Crystal	Space group	Case	Functional	Result
CuCoNb	Imma	under uniaxial strain of -1.2% in the [001] direction	DFT-PBEsol	density of states within about 0.2 eV of the Fermi energy 1.283 states/eV per atom; near-EF spin polarization 5.40 %; maximum local spin moment 0.225 μB; E(ε) − E(0) 1.042 meV/atom; applied uniaxial stress (σ > 0 for tension) -2.277 GPa
Zn2STe	R3m	under uniaxial strain of +0.75% in the [0001] direction	DFT-PBE	mean lateral strain ε_lat -0.178 %